DFT results

Ti-site Mn at the (113) twin boundary in the C54 phase of TiSi₂, most stable site, solute coverage 1 atom/0.72 nm², axes ordered a < b < c by r²SCAN → r_min(Mn–Si) measured from the solute 2.33 Å, r_min(Mn–Ti) measured from the solute 3.07 Å, atoms-in-molecules (AIM) charge of the Mn solute atom 0.07 e, Hirshfeld magnetic moment of the Mn solute 1.64 μB, manganese solute atomic volume from Voronoi analysis 13.0 Å³